DFT results

| crystal | space group | theory | remark | surface energy σ [J/m^2] |
|---|---|---|---|---|
| Pd₂Si₂Zr (112) surface | I4/mmm | r²SCAN | - | 1.58 |
| BaPt₂SbSn (010) surface | P2₁/m | r²SCAN | perhaps lowered by a distortion | 0.74 |